Within HSE06-D3(BJ)//r²SCAN+rVV10, the ligand transfer F* + NbCl5 → Cl* + NbFCl4, which hands Cl to a top Al atom (originally bonded to 6 F) on six-coordinate site of α-AlF3(01-12) (1.92 nm^2 surface supercell) (remark: r2SCAN+rVV10 missed its lab check on barriers; a higher saddle may lie on the way; a lower path may exist; a more strongly bound state lies off this path) is found to have an overall activation energy with desorption included, taken as the largest climb from any state to a later one of 1.81 eV.